DFT results

Sr₂Ni₃RuGe₄ (C222) by HSEsol → density of states within about 0.4 eV of the Fermi level 0.373 states/eV per atom
Sr2CoReO6 (P21/c), F substituting for O (site 1 of 3), 1 in 24 by r2SCAN meta-GGA (remark: not the ground state; doubtful) → substitution energy -0.68 eV
NbNiSi (100) surface (P4/nmm), 5.3 Å thick layer by DFT (PBEsol) → surface energy 2.95 J/m2
chalcopyrite zinc silicon diphosphide, Ru-for-Zn substitution, x_Ru = 10% by PBEsol+DMFT → largest lasting moment of a d shell in the paramagnet 0.918 μB, largest instantaneous moment of a d shell 1.575 μB